DFT results

clean (110) facet of W, WOCl4 adsorbed on a full inhibitor layer of butanethiol (bound by BuSH → C4H9* + S* + ½ H2; 2.7 per nm²), less one molecule per cell,, in-plane cell area 1.48 nm², pressure of the gas 10 Pa by transition-state theory on rev-vdW-DF2//r2SCAN+rVV10 (remark: not checked against measurements; with estimated vibrations) → log10 θ_eq of the intact molecule at 400 °C, neglecting reactions 0.0
non-crystalline HfO₂ with 6.7 surface OH groups per square nanometer, tetrakis(dimethylamido)titanium adsorbed, in-plane cell area 1.19 nm², pressure of the gas 10 Pa by transition-state theory on rev-vdW-DF2//r2SCAN+rVV10 (remark: not checked against measurements; includes a rearrangement of the surface; one patch of a glass that a learned potential made) → log10 θ_eq of the intact molecule at 250 °C, neglecting reactions -5.9
non-crystalline SiO₂ with 4.1 surface OH groups per square nanometer, tetrakis(dimethylamido)hafnium adsorbed on a full inhibitor layer of 2,2,6,6-tetramethyl-3,5-heptanedione (enol) (bound by Hthd + OH* → C11H19O2* + H2O; 1.4 per nm²), in-plane cell area 1.45 nm², pressure of the gas 10 Pa by transition-state theory on optB88-vdW//r2SCAN+rVV10 (remark: not checked against measurements; one patch of a glass that a learned potential made; the reference layer relaxed to a lower form; the slab has a lower form; with estimated vibrations) → log10 θ_eq of the intact molecule at 250 °C, neglecting reactions -4.9
non-crystalline Al₂O₃ with 7.2 surface OH groups per square nanometer, pinacolborane adsorbed, in-plane cell area 1.11 nm², pressure of the gas 10 Pa by transition-state theory on optB88-vdW//r2SCAN+rVV10 (remark: not checked against measurements; includes a surface proton's move; one patch of a glass that a learned potential made; the slab has a lower form) → log10 θ_eq of the intact molecule at 250 °C, neglecting reactions -2.6